crystal & method & remark & E_f (vs. Ru(s), CH4(g), H2O(g), H2(g)) [eV] \\
\hline
Ru(CH3C(CH)C(CH2)CH3)(CO)3 adsorbed on Ru(0001) & RPBE//rev-vdW-DF2 & the same calculation in rev-vdW-DF2 missed its lab check & 11.39 \\